First-principles data

4H-SiC, manganese on the silicon site (MnSi), 4H polytype, charge -1, spin 2, on the quasi-cubic site of Si, about Cs symmetry, nucleus: C with 3 Si at 1.85 to 1.87 Å and 1 Mn at 2.01 Å, 2.01 Å from the atom with the most spin | PBEsol on HSE06 geometries | isotropic ¹³C hyperfine coupling constant -10.2 MHz | axial component b of the carbon-13 hyperfine tensor (A∥ = a + 2b) -1.15 MHz | Voronoi spin population of the atom -0.027 electrons